DFT results

With r²SCAN, we obtain for Ni$_6$Co$_5$Pt in #6 a calculated VBM–CBM gap of 0.00 eV.
Calculations on substitutional Zr on the Mg site in hexagonal MgB$_2$ (1 of 24 replaced) with HSE06 yield a substitutional energy of -2.64 eV.
Calculations on the (110) surface of LiZrRhSn in F-43m (9.0 Å film) with HISS+SOC yield a calculated VBM–CBM gap of 0.27 eV.
With HSE06, we obtain for substitutional Sr on the Ba site in BaIn$_4$Ga$_3$ in #123 (1 of 4 replaced) a substitutional energy of 0.54 eV.
Calculations on Au substituting for Zn in Zn2Sn2As3Sb in C2 (1 in 8) with HSE06 (remark: doubtful: it includes the strain energy of another functional's geometry) yield a substitutional energy of 1.19 eV.
With HISS, we obtain for a (100) film of MgRuGa (about 10 Å thick (on the ordered crystal's own axes), with Al for the outermost Ga) an average DOS within approximately ±0.2 eV of the Fermi level of 0.288 states/eV per atom.
Calculations on neutral Ru on the Co site (site 2 of 2) in MoRu$_4$Co$_3$ in #35 (32-atom supercell, elemental reference states) with PBEsol yield an E$_{form}$ of -0.36 eV.
With HSE06, we obtain for the (100) surface of CsLiCdTe2 in I-4m2 (11.5 Å film) a calculated lowest direct bandgap of 2.191 eV.
Calculations on SnSeO$_5$ in #15 with r2SCAN+rVV10 yield a volume per atom of 14.0 Å³ per atom.
With v2-sregTM, we obtain for a (10$\bar{1}$0)-oriented surface of Mg$_3$PtAl$_3$Ge$_2$ in #189 (17.5 Å thick) a WF of 3.95 eV.
With PBEsol, we obtain for substitutional Hg on the Ga site in Ta$_2$GaC MAX phase (1 of 8 replaced) an average DOS within approximately ±0.4 eV of the Fermi level of 0.363 states/eV per atom.
Calculations on TiSnS$_3$Se in #6 with rVV10 (remark: doubtful: the gap is so narrow that the bands may be inverted) yield a m$_e$* of 0.84 m₀.
Calculations on a (100)-oriented surface of ordered Ga$_{0.8}$Al$_{0.2}$Sb in #119 (4.3 Å thick) with HISS yield a calculated lowest direct bandgap of 1.759 eV. When Ga0.8Al0.2Sb (alloy, F-43m) is measured, the band gap is 0.94 eV (300 K, cast ingot, p-type 8.6e17 to 2.8e18 cm-3, optical).
With LDA, we obtain for Cs$_2$MgBr$_2$Cl$_2$ in #139 a bulk modulus K of 26 GPa.
With HISS, we obtain for substitutional Pb on the Mg site in geikielite (MgTiO$_3$) in #148 (1 of 8 replaced) a calculated max. energy gap near E$_F$ of 3.894 eV and a calculated gap between the highest occupied and lowest unoccupied levels of 3.894 eV. When undoped MgTiO3 (R-3) is measured, the band gap is 3.7 eV (298 K).
Calculations on substitutional Pb on the Sc site in AlB2-type ScB$_2$ (12.5% Pb doping) with r²SCAN yield an average DOS within approximately ±0.4 eV of the Fermi level of 0.299 states/eV per atom.